formula & space group & system & functional & remark & result \\
\hline
Mo(110)/m-HfO$_2$(010)/Mo(110) stack with 5.6 extra O atoms per nm² & - & Hf atom (bonded to 7 O at 1.98 to 2.31 Å; bonded to the added O; 2.7 Å into the monoclinic HfO2(010) from the electrode's outer plane) at interstitial O (1.5 Å outside the electrode's outer plane) in a stack & LAK ΔSCF on r2SCAN geometries & atoms' shifts narrowly missed their lab check; one small model of the interface; the oxide's binding energies are probably too high & difference of the Hf 4f binding energy from that of gaseous HfF4 (the solid's counted from the Fermi level, and the gas's from the vacuum level) -8.91 eV \\
ZrSiO4 & I41/amd & Be migration by the interstitial mechanism, path: the lowest for long-range travel along one line, charge +2 & r2SCAN & not checked against measurements & migration barrier at a hydrostatic volume change of -1.5% 0.376 eV; migration barrier at a hydrostatic volume change of +1.5% 0.349 eV; migration barrier at -2% biaxial strain in the (001) plane 0.423 eV; migration barrier at +2% biaxial strain in the (001) plane 0.305 eV; migration barrier at -1% strain under uniaxial stress along [100] in the most favourable orientation 0.371 eV; migration barrier at +1% strain under uniaxial stress along [100] in the most favourable orientation 0.346 eV \\
amorphous In-Ga-Zn oxide (In:Ga:Zn = 1:2:1) & - & O atom (neighbours Ga at 1.87 Å (which has 5 O), Zn at 1.91 Å (5 O), In at 2.15 Å (4 O); 2.62 Å from the defect) at an O vacancy holding one H (charge 0; as H on metal; the missing O was bonded to 2 In and 1 Ga; nearest metals Ga at 2.0 Å, In at 2.1 Å, In at 2.2 Å, In at 3.2 Å and Zn at 3.3 Å) & LAK on r2SCAN geometries & a learned potential made the glass; it may ionize in a larger cell; this form is never the stable one in HSE06 & net s spin on the atom (in its PAW sphere) 0.003 electrons; net p spin on the atom (in its PAW sphere) 0.025 electrons \\
β-Si3N4(0001) with 6.0 NH2 and 6.0 NH per nm² & - & band of the antisymmetric N-H stretch of weakly hydrogen-bonded NH2 bonded to Si (4 modes per cell) at the reacting site before the step N-H* + HfCl4 → N-HfCl3* + HCl, 1.5 nm² cell & r2SCAN+rVV10 & not checked against measurements & infrared intensity (per cell, field normal to the surface) 15 km/mol \\